{"compound": "Ba2 O1 Te1", "space_group": "P4/nmm", "system": "-3% equibiaxial strain in (001)", "method": "optB86b-vdW", "hole mass (harmonic mean over directions) [m_e]": 0.459, "median energy of the optical transitions [eV]": 5.388, "energy relative to the unstrained cell [meV/atom]": 20.51, "mean in-plane stress, positive in tension [GPa]": -3.573}
{"compound": "NbPtPb", "space_group": "P-62m", "method": "DFT-LDA", "density of states within about 0.2 eV of the Fermi level [states/eV per atom]": 1.057}
{"compound": "S3 Se5 Ti3 Zr1", "space_group": "Cm", "method": "rev-vdW-DF2", "volume [Å³/atom]": 21.4}
{"compound": "Al1 As2 Ga4 Sb3", "space_group": "Imm2", "system": "-1% equibiaxial strain in (100)", "method": "r2SCAN meta-GGA", "computed smallest direct gap [eV]": 0.539}
{"compound": "Au1 Fe2 Ru9", "space_group": "P4/mmm", "method": "PET-OMat-S (machine-learned potential)", "energy of formation [eV/atom]": 0.23}
{"compound": "W2 Zr3", "space_group": "I4/mmm", "method": "PET-MAD-S 1.6 (machine-learned potential)", "elastic constant C44 [GPa]": 20.12, "Poisson's ratio (Hill average)": 0.424, "longitudinal speed of sound in a polycrystal [km/s]": 3.289, "transverse speed of sound in a polycrystal [km/s]": 1.195, "elastic Debye temperature [K]": 149.2}
{"compound": "As2 Pd1 U1", "space_group": "P4/nmm", "method": "HSE06 hybrid DFT", "net moment [μB/atom]": 0.42}
{"compound": "Ag1 Bi1 Br6 Rb2", "space_group": "Fm-3m", "system": "-1% [111] uniaxial strain", "method": "r2SCAN meta-GGA", "energy relative to the unstrained cell [meV/atom]": 0.222, "uniaxial stress, positive in tension [GPa]": -0.188}